Simulation summary

r2SCAN+rVV10 gives initially clean NiSi(010) (Pnma setting, b the shortest axis) after adsorption of 0.9 Br/nm² (in-plane supercell area: 1.13 nm2) (remark: from a provisional projection; the starting surface has a lower form) a bond-averaged Br-Si ICOHP for added Br atoms with Si coordination number 1 of -5.80 eV and an average covalent bond order ICOBI between Br and Si for newly added Br bonded to 1 Si of 0.83.